First-principles data

Hf<sub>2</sub>Co<sub>3</sub>Ga in P6<sub>3</sub>/mmc, #194; DFT (r2SCAN); volume-normalized absorption cross section of a small nanosphere in water (400–700 nm) 12 μm²/μm³; volume-normalized absorption cross section of a small nanosphere in water (700–1350 nm) 3.7 μm²/μm³
Ni(IO<sub>3</sub>)<sub>2</sub>·2H<sub>2</sub>O in Pbca, #61; hybrid DFT (HSE06); theoretical direct band gap 3.82 eV; theoretical fundamental gap including spin–orbit effects 3.74 eV
CaCoIr in Imma, #74; DFT (r2SCAN); imaginary part of the interband dielectric function at 0.5 eV 39; imaginary part of the interband dielectric function at 0.75 eV 29; imaginary part of the interband dielectric function at 1 eV 26; imaginary part of the interband dielectric function at 1.25 eV 31; imaginary part of the interband dielectric function at 1.5 eV 25; imaginary part of the interband dielectric function at 2 eV 23
Ti6CN in P-31c; DFT (r2SCAN); V<sub>zz</sub>(N) -0.20 ×10²¹ V/m²; N-site field-gradient asymmetry parameter 0.00; N quadrupolar coupling constant C<sub>Q</sub> (absolute value) 0.100 MHz; highest ν<sub>NQR</sub>(N) 0.075 MHz